Computed values

HSE06 gives an Os_Ga center in GaN (charge +3, spin 1, about C3v symmetry, nucleus: Ga with 4 N at 1.91 to 2.09 Å, 3.24 Å from the atom with the most spin, mean of 3 alike) (remark: the isotropic part lacks core polarization) an A_iso(⁶⁹Ga) of 19.9 MHz and an axial hyperfine coupling constant b of ⁶⁹Ga (with A∥ = a + 2b) of 4.02 MHz.